{"formula": "Si", "sg": "No. 11", "case": "at 8 GPa", "xc": "DFT-r2SCAN", "largest Si–ligand distance in the first coordination shell [Å]": 2.337, "(V − V0)/V0 [%]": -7.495}
{"formula": "thortveitite-type Sc₂Si₂O₇", "case": "-0.5% uniaxial deformation along [001]", "xc": "DFT-r2SCAN", "largest Si–ligand distance in the first coordination shell [Å]": 1.632, "average lateral strain [%]": 0.168}
{"formula": "GeSiO4", "sg": "Cmmm", "case": "at 9 GPa", "xc": "DFT-r2SCAN", "largest Si–ligand distance in the first coordination shell [Å]": 1.783, "(V − V0)/V0 [%]": -2.965}
{"formula": "Y₂AlSi₂", "sg": "No. 71", "case": "biaxial ε∥ = +0.5%, (001) plane", "xc": "DFT-r2SCAN", "largest Si–ligand distance in the first coordination shell [Å]": 2.639, "strain perpendicular to the (001) plane [%]": -0.280}
{"formula": "GeSi₃", "sg": "No. 10", "case": "biaxial ε∥ = -1.5%, (010) plane", "xc": "DFT-HSE06", "largest Si–ligand distance in the first coordination shell [Å]": 2.386, "strain perpendicular to the (010) plane [%]": 0.718}
{"formula": "CrSi₂", "sg": "No. 70", "case": "biaxial ε∥ = +2%, (001) plane", "xc": "DFT-HSE06", "largest Si–ligand distance in the first coordination shell [Å]": 2.585, "strain perpendicular to the (001) plane [%]": -1.734}
{"formula": "SnSi₃", "sg": "No. 44", "case": "-0.8% uniaxial deformation along [001]", "xc": "DFT-HSE06", "largest Si–ligand distance in the first coordination shell [Å]": 2.551, "average lateral strain [%]": 0.161}
{"formula": "HP1-SiS2", "sg": "P21/c", "case": "+0.8% uniaxial strain along [010]", "xc": "HSE06+D3", "largest Si–ligand distance in the first coordination shell [Å]": 2.132}